Calculated properties

| Crystal | Case | Theory | Remark | Oxygen-17 quadrupolar coupling C_Q [MHz] |
|---|---|---|---|---|
| underdense amorphous InGaZnO4 of density 4.75 g/cm³ | O atom (bonded to 1 Ga and 2 Zn at 1.86 to 1.96 Å), pristine structure from quench run 2 | LAK on r2SCAN geometries | such values missed their lab check; a learned potential made the glass | 4.32 |